Computed values

* L12 TaRh3 (space group Pm-3m), Mo substituting for Rh, 1 in 24: optB88-vdW density of states within about 0.4 eV of the Fermi level 0.650 states/eV per atom
* Co8Pt (space group I4/mmm), neutral interstitial O, 27-atom simulation cell: HSEsol (remark: doubtful: the cells may be in different spin or electronic states, so their differences needn't come from the stated change) density of states within about 0.4 eV of the Fermi level 0.293 states/eV per atom, spin polarisation near the Fermi level -35.91 %, net spin moment of the cell 48.45 μB, largest spin moment on one atom 2.200 μB
* LaAu6 (space group C2/c): HSE density of states within about 0.4 eV of the Fermi level 0.309 states/eV per atom
* As2In7Sb5 (space group C2/m), Sn-on-As substitution, on 1 of 6 sublattice sites: r²SCAN density of states within about 0.4 eV of the Fermi level 0.523 states/eV per atom
* Fe8Mn3Si5 (space group Pm-3m): LDA density of states within about 0.4 eV of the Fermi level 0.738 states/eV per atom, spin polarisation near the Fermi level 71.21 %, largest spin moment on one atom 2.380 μB
* AsOsZr (space group P31m): LDA (remark: doubtful: the cell's symmetry or starting geometry may have kept it from a lower structure) density of states within about 0.4 eV of the Fermi level 0.495 states/eV per atom
* GeSi12C3 (space group Cm), B substituting for C (site 1 of 3), 1 in 6: GFN1-xTB (tight binding) density of states within about 0.4 eV of the Fermi level 0.143 states/eV per atom
* ScInTe2 (space group R3m), neutral In vacancy, 28-atom cell: r²SCAN density of states within about 0.4 eV of the Fermi level 0.154 states/eV per atom
* SrLaIr (space group P3m1), Ce substituting for La, 1 in 9: r²SCAN density of states within about 0.4 eV of the Fermi level 0.874 states/eV per atom
* Ag3Hg (space group Pm-3m): r²SCAN density of states within about 0.4 eV of the Fermi level 0.266 states/eV per atom
* CaNbPd6 (space group P4/mmm): OFR2 (remark: doubtful) density of states within about 0.4 eV of the Fermi level 0.483 states/eV per atom
* CaInZn (space group P31m), neutral In-on-Zn antisite, 27-atom simulation cell: HSE density of states within about 0.4 eV of the Fermi level 0.455 states/eV per atom